First-principles data

monoclinic zirconium(IV) oxide, F(O), charge 0, spin 1/2, on the O site with 3 Zr at a mean 2.09 Å, about C1 symmetry, nucleus: Zr with 6 O at 2.09 to 2.29 Å and 1 F at 2.22 Å, with the most spin by HSE06 (remark: hardly checked against measurements for such a metal; much of the isotropic part may be the PAW potential's error; the isotropic part is numerically unsure by about 3 MHz; the orbital term is left out, and may be large; the isotropic part lacks core polarization) -> ⁹¹Zr isotropic hyperfine coupling constant 57.5 MHz